compound; symmetry; system; method; remark; average electron effective mass [m0]
ScCuS2; P3m1; -; DFT (PBE); -; 0.78
ordered Si0.5Ge0.5; #11; (001)-plane biaxial strain: +2%; DFT (PBE); doubtful: the gap is so narrow that the bands may be inverted; 0.14
Cr2AlSbSe6; R3; -; rSCAN; -; 0.52
HfCs2S3; #11; uniaxially strained by -0.75% along [001]; DFT (PBEsol); -; 0.70